Q: What does HSE06 give for Ir on Hf's site in monoclinic HfO2 in P21/c (net spin 0 μB at charge -5 and 1 μB at charge -6, in a metastable form at charge -5) (remark: the same atoms are lower as another defect; an unsure charge correction; from an extrapolated curve; such values missed their lab check)?
A: The reorganisation energy λ for q = -6, starting at the q = -5 equilibrium geometry is 1.51 eV and the mean number of phonons emitted (Huang–Rhys factor) on relaxing in charge state -6 from the charge -5 geometry is 63.

Task: estimate the HISS result for an interstitial hydrogen atom neighboring silicon-site hafnium in α-quartz silica (total magnetic moment 1 μB for q = 0 and 0 μB for q = -1, metastable configuration at q = -1) (remark: one charge is never the lowest (negative U); such values missed their lab check).
Answer: reorganisation energy λ for q = 0, starting at the q = -1 equilibrium geometry 2.06 eV and reorganisation energy λ for q = -1, starting at the q = 0 equilibrium geometry 2.25 eV